{"compound": "HfZrN", "space_group": "Cmmm", "system": "(1 0 0) face, film 7.5 angstroms in thickness", "method": "r²SCAN", "density of states within about 0.2 eV of the Fermi level [states/eV per atom]": 0.622}
{"compound": "zincblende SiC", "system": "(1 1 0) face, H-terminated 12.3 Å slab", "method": "rSCAN", "remark": "doubtful: it includes the strain energy of another functional's geometry", "surface energy relative to the bulk and H2 molecules [J/m²]": -0.088}
{"compound": "TiTa2", "space_group": "P-3m1", "system": "(0001) face, film 5.7 angstroms in thickness", "method": "GGA-PBE", "work function [eV]": 3.81}
{"compound": "InB5N6", "space_group": "P31m", "method": "PET-MAD-S 1.6 (machine-learned potential)", "transverse speed of sound in a polycrystal [km/s]": 6.920, "elastic Debye temperature [K]": 1184}